| formula | space group | system | method | remark | result |
|---|---|---|---|---|---|
| KCuCl2 | I-42d | - | HSE06 | - | calculated minimum direct band gap 3.054 eV |
| Sr2SnO4 (distrontium stannate) | Cmce | (100)-plane biaxial strain: -3%, cell clamped out of plane | HSE06 | - | minimum optical phonon frequency ω_min at the Γ point (imaginary modes negative) 28.39 cm-1 |
| LuSc3C2F4 | Cm | - | rVV10 | - | B0 60 GPa |
| Cd4SeTe3 | I-42m | - | r²SCAN+D3(BJ)-ATM | doubtful | orientationally averaged electronic relative permittivity εr,∞ 7.312; orientationally averaged refractive index in the long-wavelength limit 2.704 |
| Ti2BTe | R-3m | on the lattice of Hf2BTe | PBEsol | - | calculated band gap Eg 0.00 eV |
| SbSO3F | P21/m | - | PBEsol | - | hole eff. mass (directional harmonic avg.) 1.668 m0 |
| Ca3PbF8 | Pm-3m | - | r²SCAN | - | mean atomic volume 14.4 A^3/atom |
| CsHgInI6 | P312 | - | PET-MAD-S 1.6 (machine-learned potential) | - | B0 12 GPa |
| PbTiO3 (lead(II) titanate) | R3m | in the PbHfO3 lattice | r²SCAN | - | average nearest-neighbor distance ⟨dNN⟩ 1.963 angstrom; ⟨d⟩ from the Ti site to its 6 NNs 2.108 angstrom |
| MgBePb2P4 | I-4 | - | HSEsol | - | calculated band gap Eg 0.80 eV |
| MgAg2SnS4 | I-42m | - | PET-OMAD-S (machine-learned potential) | without LO-TO splitting | highest phonon wavenumber at q = 0 (without LO–TO splitting) 337 cm-1 |
| SbNTe | P21/c | +3% biaxial strain in the (001) plane, other dimensions held | GW (G₀W₀@r²SCAN) | - | calculated minimum direct band gap 1.812 eV |